crystal	space group	method	ωLO,max [1/cm]
In2Te5	I4/m	r2SCAN and r2SCAN+rVV10	175
ordered W0.5Mo0.5Se0.5S1.5	P-6m2	r2SCAN and r2SCAN+rVV10	468
SrHfVO5	C2/c	r2SCAN+U and HSE06	838
K3GaO3	C2/m	r2SCAN	670
Li2Ti6O13	C2/m	r2SCAN	970
BaU2O7	I4_1/amd	r2SCAN	812
Ba2GaSbS5	Pnma	r2SCAN and r2SCAN+rVV10	398
BaCe2MnS5	I4/mcm	r2SCAN and PBEsol+U	400
MnSbSe2Br	Pnma	r2SCAN+rVV10 and PBEsol+U	231
BaPd2S4	P21/m	r2SCAN	476
FeB2	Pnma	r2SCAN	947
Er2O2S	P-3m1	r2SCAN	567